DFT results

- monoclinic RhSbTe4 (P2/m): r²SCAN+rVV10 total DOS at the Fermi energy calculated with SOC 0.41 per eV per atom
- Ta12NbO33 (C2): r2SCAN meta-GGA total DOS at the Fermi energy calculated with SOC 0.17 per eV per atom, cohesive energy with SOC 7.15 eV atom⁻¹
- ThPtIn (P-62m): r2SCAN meta-GGA total DOS at the Fermi energy calculated with SOC 0.40 per eV per atom
- Sn3Se3S (P21/m): r²SCAN+rVV10 total DOS at the Fermi energy calculated with SOC 0.02 per eV per atom